Computed values

Formula  Space group  System  Theory  Result
Nb4Al  Fmmm  +1.5% uniaxial strain along [001], other dimensions held  DFT (r2SCAN)  density of states within about 0.2 eV of the Fermi energy 0.920 states/eV per atom; E_strained − E_unstrained 2.382 meV/atom; stress along the uniaxial loading direction (positive for tension) 3.638 GPa
Ga7AlP4Sb4  R3m  -  SevenNet-l3i5 (machine-learned potential)  formation enthalpy -0.22 eV per atom
AgAlO2 (silver aluminate)  Pna21, orthorhombic  -  TM  harmonic mean of the directional hole effective masses 2.367 m₀
Rh3IrAl4  P4/mmm  +1% biaxial strain in the (110) plane  DFT-LDA  density of states within about 0.2 eV of the Fermi energy 0.324 states/eV per atom